First-principles data

Within r2SCAN+rVV10, the reaction La-O + H2S → La-SH + H-O of one molecule with one La-O bond in La$_{2}$Si$_{2}$O$_{7}$ (amorphous) (one typical site: 2.43 Å bond, attacked La with 6 O neighbors, leaving O with 1 Si and 2 La neighbors, angles to the bond 116° and 136°) (remark: barely checked against measurements; a learned potential made the glass; other bonds change too; probably about 0.2 eV too low, to judge by coupled cluster on molecules; the search is unsure in glasses with a metal; the attacked bond doesn't fully break; a higher saddle may lie on the way) is found to have a reaction barrier measured from the free molecule and the empty glass of 1.37 eV and an E$_{act}$ with respect to the molecule's most favorable state next to the bond of 0.64 eV. Within rev-vdW-DF2 on r2SCAN+rVV10 geometries, the reaction Si-O + H2S → Si-SH + H-O of one molecule with one Si-O bond in phosphosilicate glass with one P to eight Si (modelled as Si32P4O74) (at one 1.63 Å bond picked for a low transition state, with the attacked Si bonded to 4 O, and the leaving O to 2 Si at an angle of 127° to the bond) (remark: barely checked against measurements; the glass is a bond-switching model; probably about 0.2 eV too low, to judge by coupled cluster on molecules) is found to have a reaction barrier measured from the free molecule and the empty glass of 0.99 eV and an E$_{act}$ with respect to the molecule's most favorable state next to the bond of 1.26 eV.